Computed values

formula & space group & system & observed & method & minimum direct G0W0 band gap (HSE06 starting point) [eV] & excess of the smallest direct quasiparticle bandgap over the fundamental one in one-shot GW from HSE06 [eV] \\
\hline
Ag2BeSnTe4 & I-42m & start: HSE06 & - & G0W0 from HSE06 & 0.49 & 0.00 \\
vysotskite (PdS) & - & start: HSE06 & band gap 1.6 eV & G0W0 from HSE06 & 1.19 & 0.15 \\
ordered In$_{0.5}$Ga$_{0.5}$Sb & I$\bar{4}$2d, #122 & start: HSE06 & In0.5Ga0.5Sb (alloy, F-43m): band gap 0.34 eV & G0W0 from HSE06 & 0.51 & 0.00 \\
In$_3$Ir$_2$Rh$_4$SbS$_4$ & P2, #3 & start: HSE06 & - & G0W0 from HSE06 & 0.66 & 0.30 \\
Zn$_2$Ca$_2$As$_2$Te & R$\bar{3}$m, #166 & start: HSE06 & - & G0W0 from HSE06 & 1.66 & 0.00 \\
zincblende BeTe & - & start: HSE06 & smallest direct gap 4.1 eV (zinc blende, 300 K, optical reflection) & G0W0 from HSE06 & 5.19 & 1.88 \\
SnBaGe & P3m1, #156 & start: HSE06 & - & G0W0 from HSE06 & 0.28 & 0.08 \\
antiperovskite Sr3SnO & Pm-3m & start: HSE06 & - & G0W0 from HSE06 & 0.37 & 0.00 \\